Crystal & Space group & Case & Theory & Remark & Result \\
\hline
Ir7 Zn1 & Fm3̄m & - & HSE & - & wavenumber of the lowest-lying optical phonon at the Brillouin zone centre (negative if imaginary) 98.54 cm⁻¹ \\
Ga1 In2 Mg3 Sr3 & P6̄2m & - & GGA-PBEsol & - & elastic constant C44 35.57 GPa; Poisson's ratio (Hill) 0.272; aggregate compressional wave velocity VP 3.798 km/s; aggregate shear-wave velocity VS 2.126 km/s; elastic Debye temperature θD 230.1 K \\
Co2 Sn3 & P6₃/mmc & - & BEEF-vdW & - & electronic density of states near the Fermi level (within about 0.2 eV) 0.748 states/eV per atom \\
Ca2YTe3 & P-3m1 & - & MACE-MPA-0 (machine-learned potential) & - & elastic constant C44 34.11 GPa; Poisson's ratio (Hill) 0.246; aggregate compressional wave velocity VP 3.909 km/s; aggregate shear-wave velocity VS 2.268 km/s; elastic Debye temperature θD 237.9 K \\
Ag1 Ga1 Ir1 Zn1 & F4̄3m & - & GGA-PBEsol & without LO-TO splitting & ω_max(Γ) 178 cm⁻¹ \\
Co3 Pd5 & P4/mmm & - & MEAM (force field) & without LO-TO splitting & ω_max(Γ) 322 cm⁻¹ \\
Al6 Co1 Nb4 Pt1 & P3̄m1 & - & GGA-PBEsol & - & electronic density of states near the Fermi level (within about 0.4 eV) 0.566 states/eV per atom \\
Be1 C1 N2 & I4̄2d & - & PET-OMat-S (machine-learned potential) & - & Hill-averaged shear modulus GH 51.87 GPa; Young's modulus E in the Hill approximation 134.2 GPa; elastic constant C11 129.7 GPa; elastic constant C12 46.39 GPa; elastic constant C13 102.1 GPa; elastic constant C33 408.6 GPa \\
Au6 Cr1 In1 & P4/mmm & spin-unpolarized & r²SCAN & - & electronic density of states near the Fermi level (within about 0.4 eV) 0.843 states/eV per atom; energy difference ΔE relative to the ferromagnetically initialised solution 2605 meV per Cr atom \\
SnSiP2 & I-42d & - & r2SCAN+D3(BJ) & - & electronic density of states near the Fermi level (within about 0.2 eV) 0.115 states/eV per atom \\
Pb1 Sn1 Ti4 & P6̄m2 & - & vdW-DF3-opt1 & - & electronic density of states near the Fermi level (within about 0.2 eV) 0.702 states/eV per atom \\
C₄H₆N₄O₃S₂ & P1̄ & biaxially strained by -1.5% in the (100) plane, cell otherwise fixed & r2SCAN+D3(BJ) & - & calculated band gap 3.5 eV \\